Computed values

According to HSE06, calcium nitride (Ca3N2) (P63/mmc, #194) has a threshold energy for strong absorption (10 per micrometer) of 3.132 eV, a R(589 nm) of 16.35 %, a n at 589 nm of 2.358, an imaginary refractive index (589 nm) of 0.000, a n at 193 nm of 1.242 and an imaginary refractive index (193 nm) of 0.946.